According to rev-vdW-DF2, the band of the O-H stretch of OH bonded to Hf and two Zr (one mode per cell) at the reacting site after the step O-HfCl3* + H2O → O-HfCl2(OH)* + HCl (earlier: HfCl4 binds at O-H and loses Cl as HCl) on (-111) facet of monoclinic ZrO2 hydroxylated to 4.5 bridging OH sites per nm² (cell area 1.3 nm²) (remark: not checked against measurements; the product may have lower forms) has an infrared intensity per cell for polarization perpendicular to the surface of 7.8 km/mol.
According to r2SCAN+rVV10, a free-standing (100) film of 3 cation layers cut from tetragonal (P42/nmc) HfO2 (indexed on a 3.6 × 3.6 × 5.2 Å cell, bare) (remark: not checked against measurements; the film left that phase as it relaxed, and what it became depends on the search; the k-mesh can miss a band edge) has an ionisation energy I measured to the upper of the slab's two vacuum levels of 7.93 eV, a depth of the valence band maximum below the lower of the two surface vacuum levels of 7.42 eV, an electron affinity of the surface with the higher vacuum level of 3.11 eV, an EEA on the low-vacuum-level side of the slab of 2.60 eV and a calculated energy gap (counting any surface states) of 4.82 eV.
At the finite-field PBEsol level, those unreacted O-H bonds that were held in place (5 per cell) around the step O-H* + Hf(MeCp)2Me(OMe) → O-Hf(MeCp)2(OMe)* + CH4 on Q³ α-cristobalite SiO2(101) surface (4.9 SiOH nm⁻²) (cell area 1.6 nm²) (remark: not checked against measurements; another conformer than in r2SCAN+rVV10; the product may have lower forms; each bond is taken as a local mode) shows a summed IR stretch intensity (after the step, E ⊥ surface) of 26 km/mol.
According to ωB97M-V//ωB97X-D3(BJ), the gas-phase abstraction Ru(C2H5)Cp(CO)2 + Cl → Ru(CH3CH)Cp(CO)2 + HCl (remark: this method missed its lab check on transition metals' reaction enthalpies) has a ΔrH(298 K) of -27.2 kJ/mol, a reaction free energy ΔG at 100 °C and 1 bar of -40.4 kJ/mol, a reaction free energy ΔG at 200 °C and 1 bar of -43.9 kJ/mol, a reaction free energy ΔG at 300 °C and 1 bar of -47.4 kJ/mol and a reaction free energy ΔG at 400 °C and 1 bar of -50.9 kJ/mol.